Computed values

Compound; Space group; Case; Theory; ΔE_f [eV per atom]; measured
Hg; I4/mcm, #140; -; r²SCAN; 0.01; -
Na2CdSnSe4; I-42m; -; r²SCAN+rVV10; -0.83; -
As2 Cs2 Ni1; P21/c, #14; -; r²SCAN; -0.34; -
Cr7 Fe2 In2 S16; Pm, #6; -; r²SCAN; -0.91; -
Mn4Fe6O12Se; I-43m; -; r²SCAN+U; -1.67; -
Ni1 Sc1 Te1; Pnma, #62; -; r²SCAN; -0.70; -
KBeMnF6; C2/c; -; r²SCAN; -3.12; -
Li3CuO2; P42/mcm; -; r²SCANh; -1.63; -
As1 O5 V1; P4/n, #85; -; r²SCAN+U+rVV10; -1.80; -
F1 Fe3 Ni1 O5; C2, #5; -; r²SCAN+U; -1.73; -
Br3 Cs1 Cu1; I4/mmm, #139; -; HSEsol; -1.04; -
La(CN2)F; Cmcm; -; r²SCAN; -1.90; -
Ba1 O3 Si1; Pbcm, #57; -; r²SCAN+rVV10; -3.24; Ba1 O3 Si1 (P212121): formation enthalpy = -1623.6 kJ/mol (298 K)
Cu3 Ge3 Mn2; P63/mcm, #193; -; r²SCAN; 0.04; -
Hg8IBr; R3m; -; optB86b-vdW; -0.06; -
Ge1 Se3 Th1 Y2; Cc, #9; -; r²SCAN+rVV10; -1.77; -
kieserite-type MgSeO4·H2O; -; -; r²SCAN; -1.42; MgSeO4(H2O)1 (phase not stated): formation enthalpy = -1294.4 kJ/mol (298 K)
B6 Ce1; Pm-3m, #221; no spin; r²SCAN; -0.56; B6 Ce1 (Pm-3m): formation enthalpy = -351.6 kJ/mol (298 K)
Ba1 Ge1 Hg1 Se4; I-4, #82; -; GGA-PBE; -0.82; -
C2 Ce1 Co1; Amm2, #38; -; r²SCAN; -0.31; -
Nb1 Ni3 Sb3 Zn2; Imm2, #44; -; GGA-PBE; -0.26; -
Cl2 Cs3; R-3m, #166; -; r²SCAN+rVV10; -1.81; -
Cl6 Ni1 Rb2; P-3m1, #164; -; r²SCAN+rVV10; -1.45; -
Gd1 Hg1 Pd1; P-62m, #189; -; r²SCAN; -0.73; -
Cu1 Fe1 Pt1 Rh1; F-43m, #216; -; r²SCAN; -0.23; -
B2 Cu2 O5; P-1, #2; -; r²SCAN; -1.70; -
Tl2MnF6; P4/nmm; -; r²SCAN+U; -2.33; -
B2 Eu1 F2 O3; Pmn21, #31; -; r²SCAN; -3.12; -
Mn2TlSbTe; Cmcm; -; r²SCAN; -0.34; -
Mn1 Ni2 P2; P-3m1, #164; -; r²SCAN+rVV10; -0.52; -
Hf1 Pt2 Si1; P63/mmc, #194; -; r²SCAN; -1.03; -
Sr4FeSe5; P4/nmm; -; r²SCAN; -1.92; -